First-principles data

* ilmenite-type ZnSnO3 (R-3), (0001) surface, 14.3 Å film: PBE valence band maximum below the vacuum level 6.9 eV
* Ga4AlP4As (R3m): PBEsol cell parameter a 3.881 Å, c-axis length 47.52 Å, density 4.057 g/cm³, mean distance to the closest neighbouring atom 2.365 Å, min. internuclear distance 2.355 Å
* (010) Na3PN2O6 surface (Imm2), slab thickness = 15.7 Å: revPBE conduction band minimum below the vacuum level 2.6 eV
* Nb2VSn (Ama2), (010) surface, 3.7 Å film: r2SCAN E_vac − EF 4.7 eV
* (10-10) zinc(II) oxide surface, slab thickness = 11.4 Å: PET-OMat-S (machine-learned potential) surface formation energy 0.9 J/m2
* (110) Mn2CoNi surface (P4/mmm), slab thickness = 4.0 Å: BLYP near-Fermi-level density of states (DOS, window half-width ≈ 0.2 eV) 1.310 states/eV per atom, spin polarization P close to the Fermi level 34.17 %, largest atomic spin magnetic moment 3.343 μB
* (11-20) Ga3PAsSb surface (P3m1), slab thickness = 8.1 Å: SevenNet-0 (machine-learned potential) surface formation energy 0.5 J/m2
* (010) ordered BiSbSe0.5Te2.5 surface (Cm), slab thickness = 8.6 Å: PBEsol surface formation energy 0.4 J/m2
* (010) In2GaSb3 surface (Imm2), slab thickness = 6.8 Å: PBE+D3 (remark: doubtful: the gap is so narrow that the bands may be crossed or inverted) computed energy gap 0.0 eV
* AuGa2 (Fm-3m): PBEsol near-Fermi-level density of states (DOS, window half-width ≈ 0.4 eV) 0.299 states/eV per atom
* Pt10HgPbSi2 (Pmmm), neutral Pb-on-Pt antisite defect (site 3 of 4), 28 atoms/cell: PBEsol near-Fermi-level density of states (DOS, window half-width ≈ 0.4 eV) 0.294 states/eV per atom
* ZnSiN2 (P3m1), (11-20) surface, 4.6 Å film: PBE computed direct gap Eg,dir 1.142 eV
* TiNb2TaC4 (P2/m), neutral Nb vacancy defect (site 1 of 2), vs. pure elements, 32 atoms/cell: PBEsol (remark: doubtful: it includes the strain energy of another functional's geometry) defect formation enthalpy ΔHf 5.6 eV
* (001) clinopyroxene magnesium metagermanate surface (C2/c), slab thickness = 10.3 Å: HSE06@PBE conduction band minimum below the vacuum level 4.2 eV
* (311) bcc vanadium metal surface, slab thickness = 5.9 Å: PBE E_vac − EF 3.9 eV [experiment: V (Im-3m): work function 4.3 eV (bulk)]
* ordered In0.625Ga0.375Te0.25Se0.25S0.5 (P3m1): LDA+SOC (remark: doubtful: it includes the strain energy of another functional's geometry) formation energy -0.5 eV atom⁻¹